1. amorphous InGaZnO<sub>4</sub> cooled from the melt at 3 K/ps, In atom (neighbours O at 2.05, 2.14, 2.15, 2.15 and 2.31 Å; nearest metal Zn at 2.97 Å; 2.11 Å from the defect) with the most spin in its sphere at an O vacancy holding one H (charge 0; as H on metal; the missing O was bonded to 3 In; nearest metals In at 2.1 Å, In at 2.1 Å, In at 2.2 Å, Zn at 2.9 Å and Ga at 3.5 Å): LAK on r²SCAN geometries (remark: not checked against measurements; a learned potential made the glass; it may ionize in a larger cell; the isotropic part lacks core polarization; this form is never the stable one in HSE06) ¹¹⁵In isotropic hyperfine coupling constant 1059 MHz, weakest principal hyperfine coupling to the indium-115 nucleus 1010 MHz, ¹¹⁵In A-tensor principal value (middle by absolute value) 1012 MHz, A<sub>max</sub>(¹¹⁵In) (hyperfine principal value of largest magnitude) 1155 MHz